Computed values

| compound | system | theory | remark | result |
|---|---|---|---|---|
| gas-phase reaction GeCl3(NC4H8) → GeCl3 + NC4H8 | NC4H8: pyrrolidino | r2SCAN-D4//PBE0-D3(BJ) | not checked against measurements | bond dissociation enthalpy at 298 K 262.8 kJ/mol |
| the gas-phase reaction BH2Et → BH2 + Et | - | ωB97M-V//PBE0-D3(BJ) | not checked against measurements | bond dissociation enthalpy at 298 K 433.9 kJ/mol; Gibbs energy of reaction at 298 K and 1 bar 384 kJ/mol; Gibbs energy of reaction at 500 K and 1 bar 349 kJ/mol; Gibbs energy of reaction at 700 K and 1 bar 315 kJ/mol |
| gas-phase reaction Ta(SiH3)Cl4 → TaCl4 + SiH3 | - | CCSD(T)//PBE0-D3(BJ) | not checked against measurements | bond dissociation enthalpy at 298 K 186.9 kJ/mol |
| gas-phase reaction NbI → Nb + I | - | ωB97M(2)//PBE0-D3(BJ) | not checked against measurements; spin-orbit coupling is treated only roughly | bond dissociation enthalpy at 298 K 308.0 kJ/mol |
| gas-phase reaction Si(GeH3)(NMe2)3 → Si(NMe2)3 + GeH3 | - | ωB97M-V//PBE0-D3(BJ) | - | bond dissociation enthalpy at 298 K 315.0 kJ/mol; Gibbs energy of reaction at 298 K and 1 bar 262 kJ/mol; Gibbs energy of reaction at 500 K and 1 bar 225 kJ/mol; Gibbs energy of reaction at 700 K and 1 bar 189 kJ/mol |
| the gas-phase reaction SnCl2(SMe2) → SnCl2 + Me2S | - | r2SCAN-D4//PBE0-D3(BJ) | not checked against measurements | bond dissociation enthalpy at 298 K 87.3 kJ/mol |
| gas-phase reaction SnH2I2 → SnHI2 + H | - | PBE0-D3(BJ) | - | bond dissociation enthalpy at 298 K 272.9 kJ/mol; reaction entropy at 298 K and 1 bar 123 J/(mol K) |
| gas-phase reaction ZnMe(OtBu) → ZnMe + OtBu | - | CCSD(T)//PBE0-D3(BJ) | not checked against measurements | bond dissociation enthalpy at 298 K 396.5 kJ/mol |
| gas-phase reaction PdBr2 → PdBr + Br | - | r2SCAN-D4//PBE0-D3(BJ) | not checked against measurements; a ground state's spin is unsure | bond dissociation enthalpy at 298 K 213.9 kJ/mol |
| gas-phase reaction ZnMe2(OMe2) → ZnMe2 + Me2O | - | CCSD(T)//PBE0-D3(BJ) | not checked against measurements | bond dissociation enthalpy at 298 K 29.8 kJ/mol |
| gas-phase reaction TiEt4 → TiEt3 + Et | - | ωB97M-V//PBE0-D3(BJ) | - | bond dissociation enthalpy at 298 K 244.9 kJ/mol; Gibbs energy of reaction at 298 K and 1 bar 191 kJ/mol; Gibbs energy of reaction at 500 K and 1 bar 153 kJ/mol; Gibbs energy of reaction at 700 K and 1 bar 116 kJ/mol |
| gas-phase reaction MnCl2 → MnCl + Cl | - | ωB97M-V//PBE0-D3(BJ) | - | bond dissociation enthalpy at 298 K 447.6 kJ/mol; Gibbs energy of reaction at 298 K and 1 bar 410 kJ/mol; Gibbs energy of reaction at 500 K and 1 bar 382 kJ/mol; Gibbs energy of reaction at 700 K and 1 bar 355 kJ/mol |
| gas-phase reaction Ag(hfac)(PF3) → Ag(hfac) + PF3 | hfac: hexafluoroacetylacetonato | ωB97M(2)//PBE0-D3(BJ) | not checked against measurements | bond dissociation enthalpy at 298 K 102.2 kJ/mol |
| gas-phase reaction Ti(C5Me5)F3 → Ti(C5Me5)F2 + F | - | PBE0-D3(BJ) | - | bond dissociation enthalpy at 298 K 522.5 kJ/mol; reaction entropy at 298 K and 1 bar 144 J/(mol K) |
| gas-phase reaction B(SiH3)Cl2 → B(SiH3)Cl + Cl | - | PBE0-D3(BJ) | not checked against measurements | bond dissociation enthalpy at 298 K 487.4 kJ/mol; reaction entropy at 298 K and 1 bar 128 J/(mol K) |
| gas-phase reaction AsH2(NEtMe) → AsH2 + NEtMe | - | ωB97M-V//PBE0-D3(BJ) | not checked against measurements | bond dissociation enthalpy at 298 K 218.1 kJ/mol; Gibbs energy of reaction at 298 K and 1 bar 165 kJ/mol; Gibbs energy of reaction at 500 K and 1 bar 129 kJ/mol; Gibbs energy of reaction at 700 K and 1 bar 94 kJ/mol |
| gas-phase reaction Te(hmds)2 → Te(hmds) + hmds | hmds: bis(trimethylsilyl)amido | ωB97M(2)//PBE0-D3(BJ) | not checked against measurements | bond dissociation enthalpy at 298 K 248.1 kJ/mol |
| the gas-phase reaction SnF4(NMe3) → SnF4 + NMe3 | - | ωB97M(2)//PBE0-D3(BJ) | not checked against measurements | bond dissociation enthalpy at 298 K 142.9 kJ/mol |
| gas-phase reaction ZnCp2 → ZnCp + Cp | - | PBE0-D3(BJ) | not checked against measurements | bond dissociation enthalpy at 298 K 241.8 kJ/mol; reaction entropy at 298 K and 1 bar 165 J/(mol K) |
| gas-phase reaction Zr(NMe2)2(OH)2 → Zr(NMe2)2(OH) + OH | - | PBE0-D3(BJ) | not checked against measurements | bond dissociation enthalpy at 298 K 505.5 kJ/mol; reaction entropy at 298 K and 1 bar 138 J/(mol K) |
| gas-phase reaction TiF4(NMe3) → TiF4 + NMe3 | - | CCSD(T)//PBE0-D3(BJ) | not checked against measurements | bond dissociation enthalpy at 298 K 105.9 kJ/mol |
| gas-phase reaction SeCl(NMe2) → SeCl + NMe2 | - | r2SCAN-D4//PBE0-D3(BJ) | not checked against measurements | bond dissociation enthalpy at 298 K 216.0 kJ/mol |
| gas-phase reaction SeCl(OSiMe3) → SeCl + OSiMe3 | - | r2SCAN-D4//PBE0-D3(BJ) | not checked against measurements | bond dissociation enthalpy at 298 K 263.1 kJ/mol |
| gas-phase reaction CoCl2(thf) → CoCl2 + THF | thf: tetrahydrofuran | CCSD(T)//PBE0-D3(BJ) | - | bond dissociation enthalpy at 298 K 101.3 kJ/mol |